Simulation summary

According to PET-MAD-S 1.6+D3(BJ) (machine-learned potential), ordered Cs0.4Na0.6Br [C2/m] has a lowest Γ-point phonon frequency excluding acoustic modes (imaginary reported as negative) of 42.74 cm-1.
According to hybrid DFT (HSE06), ordered In0.25Al0.75P [Amm2] has a crystallographic density Dx of 3.064 g/cc, a mean nearest-neighbour distance of 2.386 Å, an a-axis length of 3.940 Å, a b lattice parameter of 7.885 Å, a lattice parameter c of 11.15 Å and an avg. NN distance at the In site (4 neighbors) of 2.504 Å.
According to hybrid DFT (HSE06), Ti2AuNiCu2In2 [P-4m2] has a computed bandgap of 0.00 eV.
According to N12, Ga2Te5 [Cmc21] (remark: doubtful: it includes the strain energy of another functional's geometry) has a formation enthalpy of -0.24 eV per atom.
According to DFT (LDA), VNbMoRu3 [P4mm] has an electronic density of states near the Fermi level (within about 0.2 eV) of 1.020 states/eV per atom.
According to B3LYP, AuScO2 [R-3m] has a VRH shear modulus G of 49.12 GPa, an E_VRH of 131.8 GPa, an elastic stiffness constant C11 of 207.2 GPa, an elastic stiffness constant C12 of 68.95 GPa, an elastic stiffness constant C13 of 98.13 GPa and an elastic stiffness constant C33 of 354.9 GPa.
At the DFT-PBEsol level, MoCu8 [I4/mmm] (remark: doubtful: the cells may differ in a second way, such as a distortion that only some of them made, so their differences needn't come from the stated change) shows a formation enthalpy of 0.16 eV per atom.
According to PET-OMat-S (machine-learned potential), Fe2Co2Sn [R-3m] has a bulk modulus of 152 GPa.
At the DFT (LDA) level, TiPt2S2Se4 [P3m1] (under 1.5 GPa pressure) shows an electronic density of states near the Fermi level (within about 0.2 eV) of 0.300 states/eV per atom.
According to SevenNet-0 (machine-learned potential), Fe2PdCo6 [C2/m] (remark: without LO-TO splitting) has a highest Γ-point phonon frequency of 243 cm-1.
At the HSE06+D3 level, C6H14Se5 [C2] (under 3 GPa pressure) shows a computed bandgap of 3.84 eV.
According to hybrid DFT (HSE06), Ba5SrTi4O14 [Amm2] has a computed bandgap of 3.38 eV.